Computed values

| Compound | Case | Theory | Remark | Zn 2p3/2 core ionization energy (relative to the vacuum level of the surface with no adsorbate, calibrated using one experimental peak) [eV] |
|---|---|---|---|---|
| bare wurtzite ZnO(10-10) | surface Zn atom (bonded to 3 O, and to O of the adsorbate; level with the adsorbate-free surface's top heavy atom) beside intact adsorbed MoO2Cl2, coverage 0.75 per nm² | PBEsol ΔSCF on r2SCAN+rVV10 geometries | its lab check passed, but had no case like this; partly dissociated, with a bond stretched by over 18%; its calibration, in a metal, may not carry over; at best metastable, as a reacted form is lower | 1026.25 |